Calculated properties

According to r2SCAN+U, FeSr2As2O6 (space group No. 12) has an effective mass of electrons of 0.87 m_0.
At the r2SCAN level, the palladium platinum antimonide Pd6Pt2Sb (space group No. 71) shows an ωp of 3.97 eV, an RMS Fermi velocity of 3.07 ×10⁵ m/s, a product of resistivity and mean free path of 11.2 ×10⁻¹⁶ Ω m², a smallest principal plasma frequency of 3.52 eV, a largest principal value of ωp of 4.42 eV and a resistivity scaling figure of merit ρλ for the best axis of 9.57 ×10⁻¹⁶ Ω m².
At the r2SCAN level, the titanium niobium carbide Ti3NbC (space group No. 12) shows a DOS at the Fermi level of 0.82 per eV per atom.
At the r2SCAN+rVV10 level, the cesium iron telluride Cs2FeTe2 (space group No. 72) shows an electric field gradient (EFG) Vzz at cesium nuclei of -3.77 ×10²¹ V/m², an asymmetry parameter η of the Cs EFG tensor of 0.20, a magnitude of the Cs quadrupole coupling constant of 0.312 MHz, a position of the highest-frequency peak in the cesium NQR spectrum of 0.067 MHz, an electric field gradient (EFG) Vzz at iron nuclei of -0.94 ×10²¹ V/m² and an asymmetry parameter η of the Fe EFG tensor of 0.94.
According to r2SCAN+rVV10, NaTl2In3Cl6 (space group C2/m) has a calculated minimum direct energy gap of 1.95 eV and a calculated E_gap with SO coupling of 1.59 eV.
According to r2SCAN+rVV10, the strontium calcium titanium sulfide Sr3Ca3TiS8 (space group No. 166) has a ΔEf of -2.2 eV per atom.
At the r2SCAN level, AgGaSe2O8 (space group No. 12) shows a bulk elastic modulus of 50 GPa.
According to r2SCAN+rVV10, Lu2EuPo4 (space group No. 10) has a mean atomic volume of 36 Å^3/atom.
According to r2SCAN, the rubidium plutonium oxide RbPuO3 (space group No. 221) has an energy above the ground-state hull of 41 meV per atom, a cohesive energy Ec of 5.26 eV per atom and a D_calc of 7.95 g cm⁻³.
At the r2SCAN shifted to the HSE06 gap level, AgBa2O2F (space group No. 166) shows a n∞ of 1.85, an electronic contribution to the dielectric constant of 3.44, a real part of the complex refractive index at 589 nm of 1.91, a birefringence Δn at long wavelengths of 0.035, a birefringence value (Δn) at λ = 589 nm of 0.046 and an Abbe no. of 21.
According to r2SCAN, the manganese iron boride Mn2FeB2 (space group No. 65) has a fractional change in magnetic moment per fractional change in volume of 1.14 and a hydrostatic bulk modulus of 212 GPa.
According to r2SCAN, the calcium manganese boride Ca2MnB10 (space group No. 55) has a largest magnetic moment from the spin density integrated over an atomic sphere of 2.66 μB, an average spin splitting in the highest 1 eV of occupied states of 0.057 eV, an average spin splitting in the lowest 1 eV of unoccupied states of 0.049 eV and a min E(other magnetic orders) − min E(altermagnetic orders) of 3.3 meV per magnetic atom.
At the r2SCAN level, the platinum silicide Pt8Si (space group No. 139) shows a total DOS at the Fermi energy calculated with SOC of 0.97 per eV per atom and a cohesive energy per atom with spin-orbit coupling (SOC) of 5.23 eV per atom.
According to r2SCAN+rVV10 shifted to the HSE06 gap, AuGeF6 (space group No. 2) has a n (λ = 589 nm, E at 25° to b) of 1.56, a 589 nm refractive index for polarization 10° off the c-axis of 1.67 and a principal refractive index at 589 nm (28° from a) of 1.68.
At the r2SCAN level, the Mo-Fe compound Mo3Fe (space group No. 65) shows a wavelength at the reflectance minimum of 440 nm and a reflectivity at the dip of 57 %.
At the r2SCAN level, Rb2NaAlO3 (space group C2/m) shows a Bader volume averaged over Rb sites of 24.5 Å^3, a Bader volume averaged over Na sites of 9.5 Å^3, a Bader volume averaged over Al sites of 3.7 Å^3 and a Bader volume averaged over O sites of 19.5 Å^3.
According to r2SCAN+rVV10, C4H5BK2O7 (space group P212121) has a calculated band gap Eg of 4.2 eV.
At the r2SCAN+rVV10 shifted to the HSE06 gap level, ordered ZrI0.5Cl2.5 (space group No. 38) shows a photon energy at which the direct absorption coefficient reaches 10 μm⁻¹ of 1.23 eV and an ideal solar cell efficiency η (thickness L = 0.5 μm, direct absorption) of 25.7 %.
According to r2SCAN+rVV10, C5H5NOS (space group No. 33) has an energy above the ground-state hull of 255 meV per atom, a cohesive energy Ec of 4.81 eV per atom and a D_calc of 1.59 g cm⁻³.
At the r2SCAN level, Ba2SrGe2 (space group Immm) shows a lightness in the CIE L*a*b* color space of 75, a color coordinate a* of -1, a b* coordinate in CIELAB colour space of 5 and a CIELAB chroma C* of 5.
According to r2SCAN, the titanium antimonide Ti2Sb (space group No. 129) has a total DOS at the Fermi energy calculated with SOC of 0.75 per eV per atom.
At the r2SCAN+U level, cobalt(III) phosphate (space group No. 82) shows an energy above the ground-state hull of 63 meV per atom and a D_calc of 2.78 g cm⁻³.
According to r2SCAN, the yttrium palladium phosphide YPd5P2 (space group No. 71) has an ε′(633 nm) of -3.1 and an optical dielectric constant (imaginary part, 633 nm) of 14.
At the r2SCAN with spin–orbit coupling level, Na5I4Cl (space group I4/mmm) shows a spin-orbit-induced spin splitting in the valence band of 0.00 meV, a valence-band spin-splitting coefficient α of 0.00 eV Å, a conduction-band spin splitting Δc of 0.00 meV and a spin-splitting strength α in the conduction band of 0.00 eV Å.
According to r2SCAN+rVV10, the sodium hafnium telluride NaHf2Te4 (space group No. 10) has a wavelength at the reflectance minimum of 450 nm and a reflectivity at the dip of 19 %.
At the r2SCAN level, the cobalt palladium arsenide CoPdAs4 (space group No. 10) shows an optical reflectivity R at 450 nm of 54 %, an optical reflectivity R at 550 nm of 57 %, an optical reflectivity R at 633 nm of 52 % and an optical reflectivity R at 650 nm of 52 %.
At the r2SCAN level, the thorium nickel arsenide ThNiAs (space group No. 109) shows a total DOS at the Fermi energy calculated with SOC of 0.66 per eV per atom.
According to r2SCAN shifted to the HSE06 gap, BaLi2GeSe2S2 (space group No. 5) has a n∞ of 2.22, an electronic contribution to the dielectric constant of 4.91, a real part of the complex refractive index at 589 nm of 2.32, a birefringence Δn at long wavelengths of 0.029, a birefringence value (Δn) at λ = 589 nm of 0.040 and a photon energy at which the direct absorption coefficient reaches 1 μm⁻¹ of 3.71 eV.
At the r2SCAN level, the calcium gallium niobium oxide Ca4GaNbO8 (space group No. 14) shows an electric field gradient (EFG) Vzz at gallium nuclei of 4.33 ×10²¹ V/m², an asymmetry parameter η of the Ga EFG tensor of 0.80, a magnitude of the Ga quadrupole coupling constant of 17.9 MHz, a position of the highest-frequency peak in the gallium NQR spectrum of 9.86 MHz, an electric field gradient (EFG) Vzz at niobium nuclei of 3.28 ×10²¹ V/m² and an asymmetry parameter η of the Nb EFG tensor of 0.83.
At the r2SCAN level, the gold indium antimonide Au6In2Sb (space group No. 164) shows a number of 5d electrons per gold atom in filled states of 9.7, an EF-referenced center of mass of the occupied Au 5d partial DOS of -4.60 eV, a number of 5s electrons per indium atom in filled states of 1.4, an EF-referenced center of mass of the occupied In 5s partial DOS of -5.67 eV, a number of 5p electrons per indium atom in filled states of 2.1 and an EF-referenced center of mass of the occupied In 5p partial DOS of -3.82 eV.
At the r2SCAN+U level, the rubidium uranium titanium oxide RbUTiO5 (space group No. 15) shows an effective mass of electrons of 5.10 m_0.
According to r2SCAN, the cesium gold fluoride Cs3AuF8 (space group No. 186) has a net magnetic moment μ of 0.0 μB/atom.